Computed values

* CaPt(CN)2 in Cmcm: PBE total magnetic moment per atom 0.00 μ_B/atom
* MgZrNi4 in F-43m: r2SCAN total magnetic moment per atom 0.00 μ_B/atom
* AgMnTeO6 in C2: PBE total magnetic moment per atom 0.23 μ_B/atom
* MgO4TlV in P31c, trigonal: r2SCAN total magnetic moment per atom 0.00 μ_B/atom
* CaPd3Si2 in P6/mmm, hexagonal: r2SCAN total magnetic moment per atom 0.00 μ_B/atom
* Au2CaGe2 in I4/mmm, tetragonal: PBE total magnetic moment per atom 0.00 μ_B/atom
* As2CrO7 in P1, triclinic: r2SCANh total magnetic moment per atom 0.20 μ_B/atom
* O7P2Rb4 in Cm, monoclinic: r2SCAN total magnetic moment per atom 0.00 μ_B/atom